DFT results

With GGA-PBEsol, we obtain for In2AlGaS4 [C2] an electron effective mass of 0.24 electron masses.
Calculations on Ca2ZnTe2S [Immm] with BEEF-vdW yield an electron effective mass of 0.73 electron masses.